Calculations on C9H16O5Si2 (space group C2/c, no. 15) with r2SCAN+rVV10 yield an occupation n_1s per H atom of 0.8, a centre of gravity of the occupied H 1s states with respect to the top of the valence band of -5.21 eV, an occupation n_3p per Si atom of 1.2, a centre of gravity of the occupied Si 3p states with respect to the top of the valence band of -4.92 eV, an occupation n_2p per C atom of 3.0 and a centre of gravity of the occupied C 2p states with respect to the top of the valence band of -3.93 eV.
With r2SCAN+rVV10, we obtain for Rb3SrCd2Br9 (space group P-3m1, no. 164) an occupation n_4p per Rb atom of 6.0, a centre of gravity of the occupied Rb 4p states with respect to the top of the valence band of -9.47 eV, an occupation n_4d per Cd atom of 10, a centre of gravity of the occupied Cd 4d states with respect to the top of the valence band of -7.07 eV, an occupation n_4p per Br atom of 5.7 and a centre of gravity of the occupied Br 4p states with respect to the top of the valence band of -1.08 eV.
With r2SCAN, we obtain for Mg5Zn2In4 (space group Pbam) an occupation n_3d per Zn atom of 10, a band center ε_3d − EF of occupied Zn states of -7.81 eV, an occupation n_5s per In atom of 1.5, a band center ε_5s − EF of occupied In states of -5.50 eV, an occupation n_5p per In atom of 2.9 and a band center ε_5p − EF of occupied In states of -3.08 eV.
With r2SCAN, we obtain for La5ZnGa2 (space group I4/mcm, no. 140) an occupation n_4s per Ga atom of 1.1, a band center ε_4s − EF of occupied Ga states of -5.96 eV, an occupation n_4p per Ga atom of 2.1 and a band center ε_4p − EF of occupied Ga states of -1.44 eV.
Calculations on TlLaZnTe3 (space group Cmcm) with r2SCAN+rVV10 yield an occupation n_6s per Tl atom of 1.9, a centre of gravity of the occupied Tl 6s states with respect to the top of the valence band of -4.62 eV, an occupation n_6p per Tl atom of 1.1, an occupation n_5d per La atom of 1.9, an occupation n_4f per La atom of 0.2 and a centre of gravity of the occupied La 4f states with respect to the top of the valence band of -1.03 eV.
Calculations on Ba6RhPd3 (space group P2_1/c, no. 14) with r2SCAN yield an occupation n_5p per Ba atom of 6.0, a band center ε_5p − EF of occupied Ba states of -13.97 eV, an occupation n_4d per Rh atom of 9.1, a band center ε_4d − EF of occupied Rh states of -1.74 eV, an occupation n_4d per Pd atom of 9.7 and a band center ε_4d − EF of occupied Pd states of -2.55 eV.
Calculations on V2Ru2Ga (space group Cmcm) with r2SCAN yield an occupation n_3d per V atom of 3.8, a band center ε_3d − EF of occupied V states of -2.25 eV, an occupation n_4d per Ru atom of 7.3, a band center ε_4d − EF of occupied Ru states of -3.12 eV, an occupation n_4s per Ga atom of 1.1 and a band center ε_4s − EF of occupied Ga states of -7.73 eV.
Calculations on Ac2UO6 (space group Immm, no. 71) with r2SCAN yield an occupation n_6d per Ac atom of 1.0, a centre of gravity of the occupied Ac 6d states with respect to the top of the valence band of -2.48 eV, an occupation n_5f per Ac atom of 0.4, a centre of gravity of the occupied Ac 5f states with respect to the top of the valence band of -1.72 eV, an occupation n_6d per U atom of 1.6 and a centre of gravity of the occupied U 6d states with respect to the top of the valence band of -3.18 eV.
Calculations on Au2InSnBi (space group C2/m, no. 12) with r2SCAN+rVV10 yield an occupation n_5s per Sn atom of 1.7, a band center ε_5s − EF of occupied Sn states of -7.00 eV, an occupation n_5p per Sn atom of 2.5, a band center ε_5p − EF of occupied Sn states of -3.53 eV, an occupation n_6s per Bi atom of 1.9 and a band center ε_6s − EF of occupied Bi states of -10.97 eV.
With r2SCAN, we obtain for TlPaTeO6 (space group P-31c, no. 163) an occupation n_6s per Tl atom of 1.9, a centre of gravity of the occupied Tl 6s states with respect to the top of the valence band of -2.23 eV, an occupation n_6p per Tl atom of 0.4, a centre of gravity of the occupied Tl 6p states with respect to the top of the valence band of -2.63 eV, an occupation n_6d per Pa atom of 1.5 and a centre of gravity of the occupied Pa 6d states with respect to the top of the valence band of -3.58 eV.
Calculations on Sr2Ir3PtSi4 (space group P-4m2) with r2SCAN yield an occupation n_5d per Ir atom of 8.2, a band center ε_5d − EF of occupied Ir states of -3.32 eV, an occupation n_5d per Pt atom of 9.0, a band center ε_5d − EF of occupied Pt states of -4.59 eV, an occupation n_3p per Si atom of 2.9 and a band center ε_3p − EF of occupied Si states of -4.11 eV.
Calculations on Y3Pt2Sn3 (space group P-62m, no. 189) with r2SCAN yield an occupation n_4d per Y atom of 2.1, a band center ε_4d − EF of occupied Y states of -2.84 eV, an occupation n_5d per Pt atom of 9.0, a band center ε_5d − EF of occupied Pt states of -3.63 eV, an occupation n_5s per Sn atom of 1.4 and a band center ε_5s − EF of occupied Sn states of -7.56 eV.